First-principles data

crystal & symmetry & system & method & volume [Å³ per atom] \\
\hline
CsTlIn2Cl4 & P2/m & - & r²SCAN & 35.3 \\
Nb$_4$W & P$\bar{1}$, triclinic & - & PET-OMat-S (machine-learned potential) & 17.8 \\
Cs$_2$SiTe$_4$Zn & I$\bar{4}$2m, tetragonal & - & PET-OMat-S (machine-learned potential) & 38.7 \\
Ag$_2$MgSe$_4$Si & Pmn2$_1$, orthorhombic & - & PET-MAD-S 1.6 (machine-learned potential) & 25.0 \\
AgIr$_7$ & P4/mmm, tetragonal & - & PBEsol & 14.4 \\
GdScO2 & R-3m & at 4 GPa & MACE-MPA-0 (machine-learned potential) & 17.2 \\
ordered Rb$_{0.5}$K$_{2.5}$P & P3m1, trigonal & - & r²SCAN & 35.8 \\
SrMg2Zn2 & C2/m & - & r²SCAN & 25.1 \\
AuPbAs & R3m & - & MS2 & 31.5 \\
As$_2$GeO$_8$Sr & C2/m, monoclinic & - & mBEEF & 13.4 \\
AlGa3C2O2 & Fmm2 & - & SCAN+rVV10 & 11.8 \\
NbV2C2 & R-3m & - & HSE06 & 10.9 \\
AsGa$_2$Te & R$\bar{3}$m, rhombohedral & - & PET-MAD-S 1.6 (machine-learned potential) & 21.7 \\
Cu$_3$Se$_3$TaTe & R3m, rhombohedral & - & AM05 & 23.1 \\
Cu2AsTe & P-6m2 & - & HSE06 & 18.2 \\
GeI$_2$Sr$_4$Te & P2/m, monoclinic & -1.5% [100] uniaxial strain & rev-vdW-DF2 & 38.2 \\